We ran r2SCAN+rVV10 on a shorted capacitor of polar (Pca21) Hf0.5Zr0.5O2 (001) between Mo(110) electrodes (8 cation planes thick, ordered alloy, bcc Mo strained to fit the film, abrupt single-domain model, polarization counted from cubic fluorite, with 1/2 H added for each outermost cation at its top interface, polarized away from the top interface, at the interface that the polarization points away from) (remark: not checked against measurements) and found that its areal density of contacts from the film's Hf to the electrode's Mo is 12.6 per nm², its shortest length of contacts from the film's Hf to the electrode's Mo is 2.99 Å, its mean length of contacts from the film's Hf to the electrode's Mo is 3.45 Å, its areal density of contacts from the film's Zr to the electrode's Mo is 12.6 per nm², its shortest length of contacts from the film's Zr to the electrode's Mo is 3.00 Å and its mean length of contacts from the film's Zr to the electrode's Mo is 3.39 Å.